Compound  Space group  Case  Method  Remark  Result
diamond cubic Si  Fd-3m  Sn on Si's site next to interstitial N, charge +1, Cs symmetry, local vibrational mode: the 3rd highest of 3, mostly of atoms other than the defect's N  RPBE at r2SCAN's lattice  the structure may be metastable in r2SCAN  harmonic wavenumber (64-site cell, one k-point) 535 cm-1
MoPt  Pmma  -  TASK  not checked against measurements  Fermi surface area summed over both spins 31.3 Å⁻²; mean Fermi velocity 5.84 ×10⁵ m/s; density of states at the Fermi level 0.649 states/(eV atom)
AlPd  P2₁3, no. 198  random substitution of aluminum by palladium, Al-site fraction 12%, overall site fraction 6.2/100  LDA on PBEsol geometries  -  density of states at the Fermi level 0.36 states/(eV atom)
gaseous Mo(NtBu)Br⁻  -  triplet, anion of: bromo(tert-butylimido)molybdenum  ωB97X-D3(BJ)  -  Hirshfeld charge on the Mo atom -0.06 e; Hirshfeld charge on the tert-butylimido ligand -0.48 e; Hirshfeld charge on the Br atom -0.46 e; Hirshfeld spin population on the Mo atom 2.13; Hirshfeld spin population on the tert-butylimido ligand -0.14; Hirshfeld spin population on the Br atom 0.01
gaseous Ir(hfac)(cod)⁻  -  doublet, anion of: (1,5-cyclooctadiene)(hexafluoroacetylacetonato)iridium  ωB97X-D3(BJ)  -  zero-point energy 6.808 eV
the gas-phase reaction Si(CH3)3(OCH3) + SiF(OH)(OSiH3)2 → Si(CH3)3(OSiF(OSiH3)2) + CH3OH  -  second reactant: a molecular model of a silanol beside a fluoride; surface modeled: silica  transition-state theory with Eckart tunneling on r2SCAN-D4//ωB97X-D3(BJ)  not checked against measurements  log10 of the rate constant in cm³ molecule⁻¹ s⁻¹ (100 °C, high-pressure limit) -30.1; log10 of the rate constant in cm³ molecule⁻¹ s⁻¹ (200 °C, high-pressure limit) -27.4; log10 of the rate constant in cm³ molecule⁻¹ s⁻¹ (300 °C, high-pressure limit) -25.7; log10 of the rate constant in cm³ molecule⁻¹ s⁻¹ (400 °C, high-pressure limit) -24.5
reaction of adsorbed MoO₂Cl₂ with adsorbed Si to give adsorbed MoO₂Cl and adsorbed SiCl on Mo(110) pre-covered with 16.9 Si atoms per nm²  -  simulation cell of 1.12 nm² in the surface plane  harmonic transition-state theory on RPBE//rev-vdW-DF2  the surface itself rearranges  log10 of the backward rate constant in s⁻¹ (300 °C, per site at unit coverages) -2.4
SiO₂ (amorphous, dried, strained exposed Si, 1.4 free OH/nm²)  -  reaction Ru(tmm)(CO)3 → Ru(tmm)(CO)2* + CO (Ru(tmm)(CO)3 = tricarbonyl(trimethylenemethane)ruthenium), lateral cell area: 1.45 nm²  r2SCAN+rVV10  this method missed its lab check on barriers; a lower path may exist; one patch of a glass that a learned potential made; the slab has a lower form  activation barrier (from the adsorbed state) 1.85 eV; transition-state energy (relative to the separated reactants) 1.14 eV
monoclinic P21/c HfO₂ co-doped with La (6.25%) and Nb (6.25%) on the cation sublattice  -  0 GPa, Hf₂₈La₂Nb₂O₆₄ quasirandom supercell, single configuration  r2SCAN+rVV10  -  density 9.653 g/cm³; effective polar phonon frequency 327 cm-1
OH on Se's site in free-standing monolayer 1T-ZrSe2  -  -  DFT-HSE06  -  most stable charge with Fermi level in mid gap 1 e; highest stable charge 1 e; lowest stable charge -1 e
Hf  P63/mmc  slip by 1/3[-12-10] on (10-10), under 2% compressive biaxial strain in the plane  RPBE on r2SCAN geometries  not checked against measurements  unstable stacking fault energy (relaxed only along the normal) 258 mJ/m²
molybdenum disilicide  I4/mmm, no. 139  Zn diffusion by exchange with a vacancy, on the Si sublattice, in a pair with one Si vacancy  DFT-r2SCAN  this method missed its lab check; may not be converged with the cell's size  activation energy of diffusion at a fixed vacancy concentration 0.99 eV